Simulation summary

DFT-r2SCAN predicts that H_i in a-In-Sn-Zn-O (In:Sn:Zn = 4:1:1) (charge +1 (hydroxyl), O–In bond lengths 2.15, 2.29 and 2.32 Å, H to next O 1.77 Å) (remark: a learned potential made the glass; this method's wavenumbers just missed their lab check) has an O-H stretching frequency in the harmonic approximation of 3275 cm-1, an O–H bond distance of 0.986 Å and a q_Bader(H) of 0.60 e.
DD-r2SCAN gives Be on Al's site in alpha-Al2O3 [R-3c] (net spin 2 μB at charge +1 and 1 μB at charge 0) (remark: from an extrapolated curve; such barriers missed their lab check, and real ones can be far lower) a hole capture barrier Eb (classical, CCD, initial charge state q = 0) of 0.03 eV.
r2SCAN with HSE06 band edges gives a substitutional Gd impurity at the Zr site (GdZr) in zirconia [P42/nmc, #137] (remark: this method missed its lab check) a highest stable charge q of 1 e and a lowest stable charge state q of -1 e.
DLPNO-CCSD(T)/CBS//B3LYP-D4 plus ωB97M-V/SMD solvation gives Si-Si bond cleavage in SiH2(SiH3)-SiH3 (a cluster model of silicon) by F⁻ in aqueous solution (no additional explicit H2O molecules, 1 mol/L etchant, associative route) (remark: this method missed its lab check; rough, as its top isn't a saddle; with so few waters the barrier may be far off) an effective activation Gibbs energy at 25 °C (maximum rise above the lowest preceding minimum, reactants included) of 50.4 kJ/mol and a log10(k_Eyring/s⁻¹) per bond at 25 °C with 1 mol/L etchant of 4.0.